DFT results

Task: estimate the PBEsol on HSE06 geometries result for the Hf-vacancy pair (Hf_Al–V_N) in aluminum nitride AlN (charge +1, spin 1/2, about Cs symmetry, nucleus: Al with 4 N at 1.87 to 1.90 Å, 5.34 Å from the atom with the most spin, mean of 2 alike) (remark: rough, as it's sensitive to the k-mesh; the isotropic part lacks core polarization).
Answer: isotropic ²⁷Al HFCC 11.8 MHz and axial part b of the aluminum-27 hyperfine interaction (A∥ = A_iso + 2b) 1.65 MHz

Task: estimate the DD-PBE0 on HSE06 geometries result for the vacancy-H pair (V_Al–Hᵢ) in theta-Al₂O₃ (charge +1, spin 3/2, on the Al site with 4 O at a mean 1.77 Å, about Cs symmetry, nucleus: Al with 4 O at 1.75 to 1.80 Å, 3.38 Å from the atom with the most spin, mean of 2 alike) (remark: the isotropic part lacks core polarization).
Answer: isotropic ²⁷Al HFCC -5.08 MHz and axial part b of the aluminum-27 hyperfine interaction (A∥ = A_iso + 2b) 0.26 MHz